| Crystal | System | Theory | Remark | Spin-up minus spin-down electron count in the atom's Voronoi cell [electrons] |
|---|---|---|---|---|
| c-silicon | substitutional Au dopant, charge +1, spin 1, about Cs symmetry, nucleus: Si with 3 Si at 2.33 to 2.38 Å and 1 Au at 2.44 Å, 2.44 Å from the atom with the most spin, mean of 2 alike | r²SCAN on HSE06 geometries | the ground state is unsure | 0.213 |